Compound, Symmetry, Case, Theory, Seebeck coefficient at 600 K (doping 1e+18 per cm³) [μV/K], Seebeck coefficient at 600 K (doping 1e+19 per cm³) [μV/K], Seebeck coefficient at 600 K (doping 1e+20 per cm³) [μV/K], Seebeck coefficient at 600 K (doping 1e+21 per cm³) [μV/K]
MgCdSeS, R3m, mobile holes (h⁺), HSE06 + SOC, 578, 381, 196, 82
SrSnF4, P4/nmm, mobile holes (h⁺), HSE06 + SOC, 795, 597, 399, 200